DFT results

formula & symmetry & case & functional & remark & result \\
\hline
Ru & P63/mmc & Rh on Ru's site & r2SCAN + defect scattering theory & - & direction-averaged residual resistivity per atomic percent in the dilute limit 0.503 μΩ cm per at.%; specific residual resistivity along the a axis (dilute limit) 0.547 μΩ cm per at.%; residual resistivity increase per at.% of defects along [001], dilute limit 0.414 μΩ cm per at.% \\
gas-phase dissociative electron attachment e⁻ + Ga(tBu)2 → Ga(tBu) + tBu⁻ & - & - & B2GP-PLYP-D3(BJ)//ωB97X-D3(BJ) & not checked against measurements & E$_{th}$ (thermochemical, 0 K) 1.16 eV \\
a vacancy of N at the 180° domain wall on (21-30) in wurtzite GaN & - & an IDB* with a kink every 2½ cells, whose step moves those kinks, charge +3, one defect per 87 Å² of wall & LDA on r2SCAN+rVV10 geometries & not checked against measurements & activation energy for motion of an equal area of pristine domain wall 1.146 eV \\
Hf/1T-HfS$_2$ monolayer with one upper-face S monovacancy (one Hf atom, no substrate) & - & - & RPBE on r2SCAN+rVV10 geometries & not checked against measurements & permeation barrier through the sheet from the upper side, relative to the adsorption site where the atom lands 2.20 eV; ΔE‡ for upward passage through the sheet, relative to the landing site on the lower face 2.45 eV \\
wurtzite Al$_{0.67}$Sc$_{0.33}$N in which Si replaces 2.08% of the cations and C replaces 2.08% of the anions & - & stress-free, Al$_{31}$Sc$_{16}$SiCN$_{47}$ SQS supercell, one configuration, monodomain & DFT-LDA & the same calculation in r2SCAN+rVV10 missed its lab check & piezoelectric tensor component d$_{33}$ 32.4 pm/V; piezoelectric tensor component d$_{31}$ -11.5 pm/V; piezoelectric tensor component d$_{15}$ -2.5 pm/V; d33,f (clamped film, along c) 15.34 pm/V \\
reaction CO* → C* + O* on Rh(111) precovered with 4.0 CHC per nm² & - & lateral cell area: 1.01 nm² & harmonic transition-state theory on RPBE//rev-vdW-DF2 & the surface itself rearranges; the barrier may be too high, as the path starts above the reactants' lowest state; the layer rearranges into a higher form than its reference, and a lower one may exist & log10(k$_1$/s⁻¹), forward step, T = 200 °C -27.0; log10(k$_1$/s⁻¹), forward step, T = 300 °C -20.2; log10(k$_1$/s⁻¹), forward step, T = 400 °C -15.3 \\
V_O in amorphous In-Ga-Zn-O (In:Ga:Zn = 10:1:1 at. ratio) & - & N = 177 atoms, sample 1 & HSE06 (relaxed in HSE06) & a learned potential made the glass; not checked against measurements & percolation barrier for migration, referenced to the deepest site, charge +2 1.39 eV \\
InGaZnO$_4$ in the amorphous state & - & O atom (bonded to 2 Ga and 1 Zn; 3.00 Å from the defect) at an O vacancy (charge 0; the missing O was bonded to 1 In, 1 Ga and 2 Zn; nearest metals Ga at 1.5 Å, Zn at 1.7 Å, In at 2.3 Å, Zn at 2.6 Å and Zn at 3.3 Å) & LAK on r2SCAN geometries & such values missed their lab check; a learned potential made the glass & C_Q(¹⁷O) 5.68 MHz \\
B$_4$C & No. 8 & Cl$_{\mathrm{C}}$, lattice site of multiplicity 2 and Wyckoff letter a, bonded to 4 B, bond lengths averaging 1.56 Å & HSE06 hybrid DFT & - & d$_{min}$(Cl–B), q = +3 1.77 Å; magnitude of the Cl displacement from its lattice site for defect charge +3 0.10 Å; d$_{min}$(Cl–B), q = +2 1.83 Å; magnitude of the Cl displacement from its lattice site for defect charge +2 0.22 Å; d$_{min}$(Cl–B), q = +1 1.83 Å; magnitude of the Cl displacement from its lattice site for defect charge +1 0.24 Å \\
SiMe3(NHSiMe3) adsorbed on Si(111), with one CH3 on each top Si atom & - & molecularly adsorbed at 0.87 per nm² & r2SCAN+rVV10 & - & net Bader charge of the adsorbate 0.00 e; vacuum energy level shift on adsorption -0.16 eV \\
CFI$_2$⁻ formation by electron attachment to gas-phase CFBrI$_2$ with loss of a neutral bromine atom & - & - & PBE0-D3(BJ)//ωB97X-D3(BJ) & not checked against measurements & E$_{th}$ (thermochemical, 0 K) 0.02 eV \\
Li$_3$Pb & No. 225 & at the r2SCAN equilibrium geometry & PBEsol + Boltzmann transport with a constant mean free path & not checked against measurements & transverse ordinary magnetoresistance Δρ/ρ$_0$ (three-axis mean, B × mean free path = 100 T·nm) 0.62 %; transverse ordinary magnetoresistance Δρ/ρ$_0$ (three-axis mean, B × mean free path = 1000 T·nm) 23 %; orbital magnetoresistance with field parallel to current (average of three axes, B times mean free path = 100 T nm) 0.54 %; orbital magnetoresistance with field parallel to current (average of three axes, B times mean free path = 1000 T nm) 18 % \\
gas-phase reaction MgMe2 + H2O → MgMe(OH) + CH4 & - & - & transition-state theory on PBE0-D3(BJ) & not checked against measurements; the reactants first form a complex; the barrier from the reactants' complex may be much higher & log10 of the pseudo-first-order rate coefficient (s⁻¹) at 400 °C under 100 Pa of the co-reactant 6.8 \\
Q³ α-cristobalite SiO$_2$(101) surface (4.9 SiOH nm⁻²) & - & band of the antisymmetric Si-O stretch of O bonded to two Si (one mode per cell) at the reacting site after the step O-H* + Si(nPr)Cl3 → O-Si(nPr)Cl2* + HCl, A$_{cell}$ = 1.6 nm² & DFT (PBEsol) & not checked against measurements; the product may have lower forms; rough, from few k-points & per-cell infrared absorption intensity summed over x and y in the surface plane 7.5 km/mol \\
bare NiAl(110) & - & N atom (bonded to 2 C and Hf, and to Al of the surface; one of 2 alike) of intact adsorbed Hf(NMe2)4, coverage 1.08 per nm² & r2SCAN on r2SCAN+rVV10 geometries & - & N Bader charge (ground state) -1.44 e; net Bader charge of the core-ionized nitrogen atom, core-hole charge included -1.30 e; core-hole-induced increase in the adsorbate's Bader electron count (overestimates CT) 0.46 \\
Mo (110), bare & - & MoO2Cl2 adsorbed on a full inhibitor layer of HCOOH (bound by HCOOH → CHO2* + ½ H2; 7.2 per nm²), slab cell with a surface area of 1.54 nm² & r2SCAN+rVV10 & not checked against measurements; the adsorbed precursor is ionized, so this holds only at about one per cell & non-dissociative adsorption energy (negative if bound) -0.75 eV \\
gas-phase reaction Hf(CH3)2Cp2 + cyclo[OSiH2OSiH2OSiH2OSiH2] → Hf(OSiH2OSiH2OSiH2OSiH2CH3)(CH3)Cp2 & - & second reactant: a molecular model of a siloxane ring of four Si; surface modeled: silica & transition-state theory with Eckart tunneling on r2SCAN-D4//ωB97X-D3(BJ) & not checked against measurements & log10(k$_∞$/cm³ molecule⁻¹ s⁻¹) at 100 °C -29.8; log10(k$_∞$/cm³ molecule⁻¹ s⁻¹) at 200 °C -27.3; log10(k$_∞$/cm³ molecule⁻¹ s⁻¹) at 300 °C -25.7; log10(k$_∞$/cm³ molecule⁻¹ s⁻¹) at 400 °C -24.5 \\
GeLuRh & No. 62 & DFT-r2SCAN optimised structure, b$_0$ < a$_0$ < c$_0$ & HSE06 + Boltzmann transport with a constant mean free path & the same calculation in r2SCAN missed its lab check & ordinary Hall effect (OHE) coefficient in a weak a-axis magnetic field at 295 K (negative for electrons) 3.85 ×10⁻¹⁰ m³/C; low-field ordinary Hall constant at 295 K for a field applied along the b direction (positive if hole-like) 2.08 ×10⁻¹⁰ m³/C; low-field ordinary Hall coeff. (295 K, B ∥ c, n-type negative) -6.24 ×10⁻¹⁰ m³/C; low-field ordinary Hall constant at 295 K, averaged over field directions (positive if hole-like) -0.104 ×10⁻¹⁰ m³/C \\
surface dissociation step Al(CH$_3$)$_2$F* + * → Al(CH$_3$)$_2$* + F* on Al/Ir-terminated IrAl(110) & - & - & harmonic transition-state theory on r2SCAN+rVV10//rev-vdW-DF2 & the same calculation in rev-vdW-DF2 missed its lab check on barriers & log10(k$_1$/s⁻¹), forward step, T = 200 °C 0.8; log10(k$_1$/s⁻¹), forward step, T = 300 °C 3.0; log10(k$_1$/s⁻¹), forward step, T = 400 °C 4.5; log10 of the reverse rate constant in s⁻¹ at 300 °C, per site at unit coverages 11.8; log10 of the reactive sticking coefficient at 300 °C 0.0 \\
gaseous WBr4 & - & - & ωB97M-V//PBE0-D3(BJ) & - & spin multiplicity of the lowest-energy spin state 3 \\
clean (110) face of InAs & - & reaction Ga(CH3)3(g) → Ga(CH3)2* + CH3* (dissociative adsorption; Ga(CH3)2 goes to the As atom and CH3 to the In atom) at two bonded surface atoms (bare In and bare As), lateral cell area of 1.57 nm² & transition-state theory on ωB97M-V//r2SCAN+rVV10 & r2SCAN+rVV10 missed its lab check on barriers & log10 r (r in s⁻¹ per free site), from the gas phase at 1 Torr and 400 °C 3.8; log10 r (r in s⁻¹ per free site), from the gas phase at 1 Torr and 550 °C 3.1; log10 r (r in s⁻¹ per free site), from the gas phase at 1 Torr and 700 °C 2.6; log10 of the surface reaction rate constant in s⁻¹, starting from the adsorbed state, at 400 °C 9.8; log10 of the surface reaction rate constant in s⁻¹, starting from the adsorbed state, at 550 °C 10.3; log10 of the surface reaction rate constant in s⁻¹, starting from the adsorbed state, at 700 °C 10.7 \\
Ga + Tc system (two neutral atoms in free space) & - & lowest state found, head-on (180° c.m. scattering), c.m. energies & scalar-relativistic PBE0 & not checked against measurements & r$_{min}$ at 1000 eV 0.613 Å; r$_{min}$ at 3000 eV 0.440 Å \\
adsorbate-free monoclinic HfO$_2$($\bar{1}$11) & - & one impact of a neutral 35 eV Ar atom, incident along the normal, aimed at a point 0.1 Å from the highest atom, which is O, on a line that passes 0.10 Å from O at the top and 1.82 Å from Hf 0.9 Å below the top, slab at 0 K & r2SCAN molecular dynamics & not checked against measurements; one trajectory, not a mean & final translational energy E$_f$ of scattered Ar 0.66 eV; scattered Ar energy normalized to its incident energy 1.9 %; outgoing angle of the reflected argon atom with respect to the surface normal 14 degrees; angle between the incoming and outgoing velocity vectors of the reflected argon 166 degrees \\
amorphous In-Ga-Zn-O (In:Ga:Zn = 1:2:1) & - & O atom (bonded to 2 In and 2 Ga; 3.47 Å from the defect) at an O vacancy holding one H (charge -1; as H on metal; the missing O was bonded to 1 In, 2 Ga and 1 Zn; nearest metals Ga at 1.8 Å, In at 2.0 Å, In at 2.2 Å, Zn at 2.5 Å and In at 3.2 Å) & LAK on r2SCAN geometries & such values missed their lab check; a learned potential made the glass; the structure isn't a minimum in HSE06; metals trap two of the electrons, and in HSE06 such forms are almost never as stable as charge +1; the sign means little, as η is near 1 & C_Q(¹⁷O) 2.72 MHz \\
perovskite polymorph of SrTiO$_3$ & - & (111) layer biaxially strained by -2%, P$\bar{1}$ space group, pseudocubic axes a, b, c sorted from shortest to longest & r2SCAN+rVV10 & this method missed its lab check; r2SCAN+rVV10 missed a lab check of how strain shifts anatase's soft mode; omits the quantum motion that keeps real SrTiO3 non-polar & soft TO mode frequency for E ∥ a 77 cm⁻¹; frequency of the b-polarised soft phonon 77 cm⁻¹; soft TO mode frequency for E ∥ c 77 cm⁻¹; relative contribution of the soft mode to the lattice dielectric constant along a 0.65; soft-mode share of the b-axis lattice permittivity 0.55; soft-mode dielectric strength normalised to the sum over all polar phonons (E ∥ c) 0.35 \\
a stack of α-In2Se3 (fourfold side up), α-In2Se3 (fourfold side down) and α-In2Se3 (fourfold side down) (bottom to top) in AcBbA BcCaB CaAbC stacking & - & sites lettered from the bottom, anions in capitals & rev-vdW-DF2 with spin-orbit coupling & not checked against measurements; rough, as the gap is nearly or fully closed; a negative gap means that bands overlap & calculated E$_{gap}$ -0.01 eV \\
gaseous SF2 & - & name: sulfur difluoride & binary-encounter-Bethe (BEB) theory on Hartree-Fock orbitals with an ωB97M-V threshold & not checked against measurements & E(σ$_{max}$) for electron-impact ionization 98 eV \\
AlRu & No. 221 & Ni$_{\mathrm{Ru}}$ & RPBE + defect scattering theory & not checked against measurements & residual resistivity per atomic percent in the dilute limit 2.03 μΩ cm per at.% \\
the gas-phase reaction Al(N(CH3)2)2(MeCp) → AlH(N(CH3)2)2 + cyclo[C(CH2)CHCHCHCH] & - & - & ωB97M-V//PBE0-D3(BJ) & not checked against measurements & reaction enthalpy at 298 K 177.3 kJ mol⁻¹ \\
tetragonal (P42/nmc) ZrO$_2$ doped with 6.25 at.% Ce (cation basis) & - & epitaxially strained to the (111) plane of the polar phase at 0% biaxial strain, in its own lowest-energy orientation, single Zr$_{30}$Ce$_2$O$_{64}$ SQS & DFT-LDA & the same calculation in r2SCAN+rVV10 missed its lab check & mean static relative permittivity at constant strain 40.2; out-of-plane static dielectric constant (constant strain, fourfold axis ~55° from the surface normal) 39.2; smallest eigenvalue of the static ε$_r$ tensor at zero strain change 21.5; intermediate principal clamped static permittivity ε^S 48.3; highest principal static relative permittivity at constant strain 50.9 \\
surface reaction TiHF$_3$* → TiF$_3$* + H* on the Al-terminated γ-TiAl(110) surface & - & - & harmonic transition-state theory on optB88-vdW//rev-vdW-DF2 & the same calculation in rev-vdW-DF2 missed its lab check on barriers; the saddle is mainly another motion than the bond's breaking & log10(k$_1$/s⁻¹), forward step, T = 200 °C 7.4; log10(k$_1$/s⁻¹), forward step, T = 300 °C 8.5; log10(k$_1$/s⁻¹), forward step, T = 400 °C 9.2; log10 of the reverse rate constant in s⁻¹ at 300 °C, per site at unit coverages 9.1 \\
C$_2$SiTi$_3$ & No. 194 & Cu$_{\mathrm{Ti}}$, energetically preferred site among the inequivalent ones & r2SCAN meta-GGA & not checked against measurements & dissolution energy of Cu with elemental bulk Cu and Ti as reference states 3.83 eV \\